Calculations on atomic H adsorbed on Co/Si-terminated CoSi(100) precovered with 1.9 (EtCp) per nm² (1.56 nm² cell) with r2SCAN+rVV10//rev-vdW-DF2 (remark: the same calculation in rev-vdW-DF2 missed its lab check on clean surfaces; the slab's lower magnetic state isn't used) yield a H2(g)-referenced formation energy of -0.32 eV.

With HSE06 ΔSCF on r2SCAN geometries, we obtain for an O atom (neighbours Ga at 1.88 Å (which has 4 O), Zn at 1.95 Å (4 O), In at 2.24 Å (5 O); 3.81 Å from the defect) at an O vacancy holding one H (charge -1; as H on metal; the missing O was bonded to 4 In; nearest metals In at 1.9 Å, In at 2.1 Å, In at 2.4 Å, In at 2.9 Å and Ga at 3.5 Å) in amorphous indium gallium zinc oxide with an atomic ratio of In:Ga:Zn = 3:2:1 (remark: not checked against measurements; a learned potential made the glass; it may ionize in a larger cell; metals trap two of the electrons, and in HSE06 such forms are almost never as stable as charge +1; without the cell's charged background, about 0.2 eV higher per unit of positive charge) an O 1s binding energy relative to the average for oxygen in the defect-free film of -0.72 eV.

Calculations on interstitial Si near the interface of Si4O5N2 on Si(001) (4.4 Å into the amorphous Si4O5N2 from interface 1, bonded to 1 N + 1 O at charge +2, bonded to 1 H + 1 N + 1 O + 1 Si at charge 0) with HISS (remark: one site in one model; the defect moves or rebonds away from this site; the same calculation in HSE06 missed its lab check) yield a defect effective U parameter centered on charge state +1 of -0.92 eV.

Calculations on Cl on O's site in amorphous Ga-Zn oxide (Ga:Zn = 1:2) (mean over sites) with DD-PBE0 (remark: a learned potential made the glass; not checked against measurements; a lower hop is often missed; one hop doesn't show how mobile it is) yield a minimum Ea for a single Cl hop (q = +1) of 1.92 eV.

With r2SCAN, we obtain for a free-standing [001] nanowire (d = 1.32 nm) of ZrSi2 (zirconium disilicide) in Cmcm, #63 (30 atoms per repeat, as Zr10Si20, 300 K, current along the wire) (remark: not checked against measurements) a Sharvin conductance of 3.91 G₀, a ballistic conductance per unit cross-sectional area of 0.221 ×10¹⁵ S/m², a (G_bal/A)/(G_bal/A)_bulk of 0.590 and a conductivity normalised by its bulk value at the same constant τ of 0.402.

With r2SCAN+rVV10 with HSE06 band edges, we obtain for a substitutional gold impurity at the bismuth site in rhombohedral dibismuth triselenide in R-3m, #166 (in the growth that favours it most, with chemical potentials relative to the elements of -0.18 eV for Au and -1.09 eV for Bi) (remark: not checked against measurements) a defect formation energy ΔHD,q (q = +4, EF = EV) of 1.44 eV, a defect formation energy ΔHD,q (q = +2, EF = EV) of 0.74 eV, a defect formation energy ΔHD,q (q = +1, EF = EV) of 1.13 eV, a defect formation energy ΔHD,q (q = 0, EF = EV) of 1.18 eV, a defect formation energy ΔHD,q (q = -1, EF = EV) of 1.64 eV and a defect formation energy ΔHD,q (q = -2, EF = EV) of 1.71 eV.

With HSE06, we obtain for an O atom (bonded to 1 Si at 1.60 Å and 1 Hf at 1.97 Å with an angle of 128°; 2.3 Å from the defect's centre; at the SiO2/HfO2 interface nearest the channel's upper face) at an O vacancy (charge 0; 0.1 Å into the amorphous SiO2 from the SiO2/HfO2 interface nearest the channel's upper face) in a stack of HfO2/SiO2 on Si(001) (remark: one small model of the interface) a q_IAO(O) in the ground state of -0.83 e.

Calculations on an oxygen self-interstitial next to a substitutional silicon impurity at the yttrium site in cubic yttrium sesquioxide in Ia-3, #206 (in its lowest form at each charge) with HSE06 (remark: the pair may not be bound; not checked against measurements) yield an Ω_rel for q = -3 with EF at the valence-band maximum of 10.8 Å³, a V_rel (q = -3, EF = CBM) of -3.2 Å³, a min. slope of formation energy vs. (001) biaxial tensile strain across orientational variants of the defect, q = -3, EF = VBM of -169 meV/%, a biaxial strain coefficient of the defect formation energy ((001) plane, tensile positive), highest value over all orientations, charge state -3, Fermi energy at the valence-band edge of -62 meV/%, a strain derivative of the defect formation energy for uniaxial stress along [110] (tensile strain positive), charge state -3, EF at the VBM, minimum over defect orientations of -119 meV/% and a max ∂E_form/∂ε for [110] uniaxial stress, tension positive, maximum taken over orientations, charge state q = -3, εF = VBM of 27 meV/%.

Calculations on the gas-phase ligand-exchange reaction WBr5 + GeH4 → WHBr4 + GeH3Br with ωB97M-V//ωB97X-D3(BJ) (remark: not checked against measurements; strong spin-orbit coupling is left out) yield a 298 K reaction enthalpy of -3.5 kJ mol⁻¹, a reaction Gibbs free energy (T = 100 °C, p = 1 bar) of -12.9 kJ mol⁻¹, a reaction Gibbs free energy (T = 200 °C, p = 1 bar) of -15.3 kJ mol⁻¹, a reaction Gibbs free energy (T = 300 °C, p = 1 bar) of -17.6 kJ mol⁻¹ and a reaction Gibbs free energy (T = 400 °C, p = 1 bar) of -19.9 kJ mol⁻¹.

Calculations on a Ga atom (with a share of the trapped electrons; neighbours O at 1.87, 1.89 and 1.89 Å; nearest metal Ga at 2.40 Å; 3.89 Å from the defect) at interstitial H (charge -1; as a hydroxyl; nearest metals Ga at 2.6 Å, In at 2.6 Å, In at 2.6 Å, Ga at 3.1 Å and In at 3.2 Å) in amorphous In-Ga oxide (In:Ga = 1:1) with r2SCAN (remark: not checked against measurements; a learned potential made the glass; it may ionize in a larger cell; metals trap two of the electrons, and in HSE06 such forms are almost never as stable as charge +1; includes a lasting rearrangement of the glass; without the cell's charged background, about 0.2 eV higher per unit of positive charge; with the core hole its sign may differ) yield an initial-state Ga 1s core-level binding energy shift relative to the Ga average in the defect-free film of -0.48 eV and an initial-state Ga 1s core-level shift (CLS) from the same atom's binding energy in the pristine structure of -0.40 eV.

Calculations on nitrogen on the boron site next to a substitutional carbon impurity at the boron site in h-boron nitride (at the measured lattice, charge -1, C1 symmetry, atom: the defect's N, with 2 N as neighbours) with r2SCAN (remark: the structure may be metastable in r2SCAN) yield an Einstein frequency along the stiffest axis (all other atoms fixed) of 746 cm-1, an Einstein-oscillator wavenumber ν̃_E for one atom vibrating along its second-stiffest axis in an otherwise rigid lattice of 676 cm-1 and a lowest principal Einstein frequency of the atom with the rest of the lattice held fixed of 405 cm-1.

With r2SCAN+rVV10, we obtain for the reaction H2O(g) → O(surface) + H2(g) on initially unpassivated silver (100) surface with oxygen adsorbed to an areal density of 24.1 atoms/nm² (1.33 nm² cell) (remark: this method missed its lab check; a rebuilt layer, which a real surface needn't reach; the slab may be too thin) an integral reaction energy at this coverage, averaged from zero coverage of 1.99 eV.

With ωB97M-V/SMD//B3LYP-D4 with no outer waters, we obtain for the aqueous conversion of [Fe(H3SiO4)2(H2O)4] (octahedral, quintet, ligand bound by 2 O, protonated at O ×6) to [Fe(H3SiO4)2(H2O)2] (tetrahedral, quintet, ligand bound by 2 O, protonated at O ×6) (balanced by liquid water; ligand, in any protonation state: silicate) (remark: not checked against measurements) a change in standard Gibbs free energy at 25 °C of -3.7 kJ mol⁻¹.

Calculations on an O atom (bonded to 1 In and 3 Zn; 3.62 Å from the defect) at an O vacancy (charge +2; the missing O was bonded to 1 In and 3 Zn; nearest metals Zn at 2.2 Å, In at 2.3 Å, Zn at 2.3 Å, Zn at 2.5 Å and Zn at 3.3 Å) in amorphous In-Zn-O with In:Zn = 1:5 with r2SCAN (remark: not checked against measurements; a learned potential made the glass; without the cell's charged background, about 0.2 eV higher per unit of positive charge; with the core hole its sign may differ) yield an initial-state O 1s core-level binding energy shift relative to the O average in the defect-free film of 0.29 eV and an initial-state O 1s core-level shift (CLS) from the same atom's binding energy in the pristine structure of -0.14 eV.

With r2SCAN, we obtain for a substitutional iridium impurity at the nitrogen site in C1 N1 Ti2 in I41/amd, #141 (an ordered alloy) a Bader charge on Ir of -1.33 e, a magnetic moment on the Ir atom of 0 Bohr magnetons, a relaxation volume ΔV_rel of 16.8 Å³, a nearest Ir–Ti separation of 2.34 Å and a nearest Ir–C separation of 3.05 Å.

With HISS, we obtain for an interstitial rhodium atom in cubic gallium monoarsenide (net spin 2 μB at charge +1 and 1 μB at charge 0) (remark: other motions may carry the capture; such barriers missed their lab check, and real ones can be far lower) a ΔEb for e⁻ capture (Marcus), initial charge state +1 of 0.37 eV.